Formula  Case  Theory  Remark  Result
two-atom system of uncharged C and Hf in free space  lowest state found, referenced to the free atoms  scalar-relativistic PBE0  not checked against measurements; lacks spin-orbit coupling, which matters here  pair interaction energy at an interatomic distance of 1.4 Å 0.287 eV; pair interaction energy at an interatomic distance of 1.5 Å -2.283 eV; pair interaction energy at an interatomic distance of 1.6 Å -3.760 eV
two-atom system of uncharged Zr and In in free space  lowest state found, referenced to the free atoms  scalar-relativistic CCSD(T)  not checked against measurements  pair interaction energy at an interatomic distance of 1.5 Å 32.15 eV; pair interaction energy at an interatomic distance of 1.6 Å 22.00 eV; pair interaction energy at an interatomic distance of 2 Å 3.962 eV; pair interaction energy at an interatomic distance of 2.2 Å 1.291 eV; pair interaction energy at an interatomic distance of 2.4 Å -0.274 eV
two-atom system of uncharged Kr and Sb in free space  lowest state found, referenced to the free atoms  scalar-relativistic PBE0  not checked against measurements  pair interaction energy at an interatomic distance of 0.3 Å 10817.9 eV; pair interaction energy at an interatomic distance of 0.35 Å 7388.4 eV; pair interaction energy at an interatomic distance of 0.4 Å 5172.2 eV; pair interaction energy at an interatomic distance of 0.45 Å 3653.7 eV; pair interaction energy at an interatomic distance of 0.5 Å 2666.4 eV; pair interaction energy at an interatomic distance of 0.6 Å 1533.0 eV
an isolated pair of neutral Cd and Ba atoms  lowest electronic state found, relative to the separate atoms  scalar-relativistic r²SCAN  not checked against measurements  pair interaction energy at an interatomic distance of 1.4 Å 56.97 eV; pair interaction energy at an interatomic distance of 1.5 Å 39.58 eV; pair interaction energy at an interatomic distance of 1.6 Å 27.80 eV; pair interaction energy at an interatomic distance of 1.8 Å 14.06 eV; pair interaction energy at an interatomic distance of 2 Å 7.315 eV; pair interaction energy at an interatomic distance of 2.2 Å 3.870 eV
an isolated pair of neutral V and Bi atoms  lowest electronic state found, relative to the separate atoms  scalar-relativistic MP2  not checked against measurements; lacks spin-orbit coupling, which matters here  pair interaction energy at an interatomic distance of 1.8 Å 6.335 eV; pair interaction energy at an interatomic distance of 2 Å 1.831 eV; pair interaction energy at an interatomic distance of 2.2 Å -0.368 eV
two-atom system of uncharged Li and Ag in free space  lowest state found, referenced to the free atoms  scalar-relativistic r²SCAN  not checked against measurements  pair interaction energy at an interatomic distance of 0.1 Å 9486.7 eV; pair interaction energy at an interatomic distance of 0.125 Å 6533.7 eV; pair interaction energy at an interatomic distance of 0.15 Å 4739.5 eV; pair interaction energy at an interatomic distance of 0.2 Å 2799.5 eV; pair interaction energy at an interatomic distance of 0.25 Å 1813.6 eV; pair interaction energy at an interatomic distance of 0.3 Å 1216.1 eV
an isolated pair of neutral Au and Bi atoms  lowest electronic state found, relative to the separate atoms  scalar-relativistic Hartree-Fock  not checked against measurements  pair interaction energy at an interatomic distance of 1 Å 417.6 eV; pair interaction energy at an interatomic distance of 1.1 Å 270.1 eV
two-atom system of uncharged Si and Tc in free space  lowest state found, referenced to the free atoms  scalar-relativistic PBE0  not checked against measurements  pair interaction energy at an interatomic distance of 1.1 Å 62.39 eV; pair interaction energy at an interatomic distance of 1.2 Å 38.86 eV; pair interaction energy at an interatomic distance of 1.3 Å 23.52 eV; pair interaction energy at an interatomic distance of 1.4 Å 13.80 eV; pair interaction energy at an interatomic distance of 1.5 Å 7.122 eV; pair interaction energy at an interatomic distance of 1.6 Å 2.734 eV
two-atom system of uncharged Ge and Nb in free space  lowest state found, referenced to the free atoms  scalar-relativistic ωB97M-V  not checked against measurements  pair interaction energy at an interatomic distance of 2.2 Å -1.807 eV
two-atom system of uncharged Zr and I in free space  lowest state found, referenced to the free atoms  scalar-relativistic Hartree-Fock  not checked against measurements  pair interaction energy at an interatomic distance of 0.8 Å 629.8 eV; pair interaction energy at an interatomic distance of 0.9 Å 402.1 eV; pair interaction energy at an interatomic distance of 1 Å 268.9 eV; pair interaction energy at an interatomic distance of 1.1 Å 184.9 eV; pair interaction energy at an interatomic distance of 1.2 Å 129.0 eV; pair interaction energy at an interatomic distance of 1.3 Å 89.41 eV
two-atom system of uncharged Y and Lu in free space  lowest state found, referenced to the free atoms  scalar-relativistic PBE0  not checked against measurements  pair interaction energy at an interatomic distance of 2.4 Å -0.365 eV; pair interaction energy at an interatomic distance of 2.6 Å -1.038 eV
an isolated pair of neutral Na and Zn atoms  lowest electronic state found, relative to the separate atoms  scalar-relativistic r²SCAN  not checked against measurements  pair interaction energy at an interatomic distance of 1 Å 53.71 eV; pair interaction energy at an interatomic distance of 1.1 Å 34.04 eV; pair interaction energy at an interatomic distance of 1.2 Å 22.35 eV; pair interaction energy at an interatomic distance of 1.3 Å 15.23 eV; pair interaction energy at an interatomic distance of 1.4 Å 10.73 eV; pair interaction energy at an interatomic distance of 1.5 Å 7.775 eV
two-atom system of uncharged H and Cu in free space  lowest state found, referenced to the free atoms  scalar-relativistic LDA  not checked against measurements  pair interaction energy at an interatomic distance of 0.25 Å 398.2 eV; pair interaction energy at an interatomic distance of 0.3 Å 255.1 eV; pair interaction energy at an interatomic distance of 0.35 Å 168.5 eV; pair interaction energy at an interatomic distance of 0.4 Å 114.5 eV; pair interaction energy at an interatomic distance of 0.45 Å 79.74 eV; pair interaction energy at an interatomic distance of 0.5 Å 56.64 eV
an isolated pair of neutral Ni and W atoms  lowest electronic state found, relative to the separate atoms  scalar-relativistic ωB97M-V  not checked against measurements  pair interaction energy at an interatomic distance of 0.35 Å 7390.3 eV; pair interaction energy at an interatomic distance of 0.4 Å 4973.9 eV; pair interaction energy at an interatomic distance of 0.45 Å 3464.3 eV; pair interaction energy at an interatomic distance of 0.5 Å 2480.4 eV; pair interaction energy at an interatomic distance of 0.6 Å 1326.6 eV; pair interaction energy at an interatomic distance of 0.7 Å 716.1 eV
two-atom system of uncharged Ge and Hg in free space  lowest state found, referenced to the free atoms  scalar-relativistic r²SCAN  not checked against measurements  pair interaction energy at an interatomic distance of 0.8 Å 545.9 eV; pair interaction energy at an interatomic distance of 0.9 Å 339.6 eV; pair interaction energy at an interatomic distance of 1 Å 213.9 eV; pair interaction energy at an interatomic distance of 1.1 Å 134.2 eV; pair interaction energy at an interatomic distance of 1.2 Å 84.52 eV; pair interaction energy at an interatomic distance of 1.3 Å 53.59 eV
two-atom system of uncharged Zn and Rh in free space  lowest state found, referenced to the free atoms  scalar-relativistic Hartree-Fock  not checked against measurements  pair interaction energy at an interatomic distance of 0.3 Å 8515.1 eV; pair interaction energy at an interatomic distance of 0.35 Å 5717.5 eV; pair interaction energy at an interatomic distance of 0.4 Å 3959.8 eV; pair interaction energy at an interatomic distance of 0.45 Å 2849.4 eV; pair interaction energy at an interatomic distance of 0.5 Å 2079.8 eV; pair interaction energy at an interatomic distance of 0.6 Å 1081.4 eV
two-atom system of uncharged Cl and Ta in free space  lowest state found, referenced to the free atoms  scalar-relativistic PBE0  not checked against measurements  pair interaction energy at an interatomic distance of 0.7 Å 543.8 eV; pair interaction energy at an interatomic distance of 0.8 Å 333.3 eV; pair interaction energy at an interatomic distance of 0.9 Å 206.4 eV
two-atom system of uncharged Ti and Ni in free space  lowest state found, referenced to the free atoms  scalar-relativistic CCSD(T)  not checked against measurements  pair interaction energy at an interatomic distance of 0.6 Å 551.0 eV; pair interaction energy at an interatomic distance of 0.7 Å 298.7 eV; pair interaction energy at an interatomic distance of 0.8 Å 172.2 eV; pair interaction energy at an interatomic distance of 0.9 Å 102.9 eV; pair interaction energy at an interatomic distance of 1 Å 61.18 eV; pair interaction energy at an interatomic distance of 1.1 Å 35.49 eV
two-atom system of uncharged Cr and Os in free space  lowest state found, referenced to the free atoms  scalar-relativistic LDA  not checked against measurements; lacks spin-orbit coupling, which matters here  pair interaction energy at an interatomic distance of 1 Å 124.9 eV; pair interaction energy at an interatomic distance of 1.1 Å 71.39 eV; pair interaction energy at an interatomic distance of 1.2 Å 39.11 eV; pair interaction energy at an interatomic distance of 1.3 Å 19.67 eV; pair interaction energy at an interatomic distance of 1.4 Å 8.142 eV; pair interaction energy at an interatomic distance of 1.5 Å 1.711 eV
an isolated pair of neutral Sc and Sn atoms  lowest electronic state found, relative to the separate atoms  scalar-relativistic CCSD(T)  not checked against measurements  pair interaction energy at an interatomic distance of 0.3 Å 7038.5 eV; pair interaction energy at an interatomic distance of 0.35 Å 4743.4 eV; pair interaction energy at an interatomic distance of 0.4 Å 3328.8 eV; pair interaction energy at an interatomic distance of 0.45 Å 2414.7 eV; pair interaction energy at an interatomic distance of 0.5 Å 1803.8 eV; pair interaction energy at an interatomic distance of 0.6 Å 1031.5 eV
two-atom system of uncharged Mg and Co in free space  lowest state found, referenced to the free atoms  scalar-relativistic LDA  not checked against measurements  pair interaction energy at an interatomic distance of 0.45 Å 869.9 eV; pair interaction energy at an interatomic distance of 0.5 Å 636.2 eV; pair interaction energy at an interatomic distance of 0.6 Å 364.0 eV; pair interaction energy at an interatomic distance of 0.7 Å 222.3 eV; pair interaction energy at an interatomic distance of 0.8 Å 136.7 eV; pair interaction energy at an interatomic distance of 0.9 Å 82.55 eV
an isolated pair of neutral Mg and Ru atoms  lowest electronic state found, relative to the separate atoms  scalar-relativistic PBE0  not checked against measurements  pair interaction energy at an interatomic distance of 0.5 Å 1025.8 eV; pair interaction energy at an interatomic distance of 0.6 Å 574.1 eV; pair interaction energy at an interatomic distance of 0.7 Å 346.7 eV; pair interaction energy at an interatomic distance of 0.8 Å 220.3 eV; pair interaction energy at an interatomic distance of 0.9 Å 141.7 eV; pair interaction energy at an interatomic distance of 1 Å 90.79 eV
two-atom system of uncharged Si and Pt in free space  lowest state found, referenced to the free atoms  scalar-relativistic CCSD(T)  not checked against measurements; lacks spin-orbit coupling, which matters here  pair interaction energy at an interatomic distance of 0.9 Å 196.3 eV; pair interaction energy at an interatomic distance of 1 Å 121.3 eV; pair interaction energy at an interatomic distance of 1.1 Å 74.28 eV; pair interaction energy at an interatomic distance of 1.2 Å 44.63 eV; pair interaction energy at an interatomic distance of 1.3 Å 25.65 eV; pair interaction energy at an interatomic distance of 1.4 Å 13.58 eV
two-atom system of uncharged O and Ti in free space  lowest state found, referenced to the free atoms  scalar-relativistic PBE0  not checked against measurements  pair interaction energy at an interatomic distance of 0.9 Å 34.46 eV; pair interaction energy at an interatomic distance of 1 Å 17.38 eV; pair interaction energy at an interatomic distance of 1.1 Å 7.099 eV; pair interaction energy at an interatomic distance of 1.2 Å 0.638 eV; pair interaction energy at an interatomic distance of 1.3 Å -3.353 eV; pair interaction energy at an interatomic distance of 1.4 Å -5.624 eV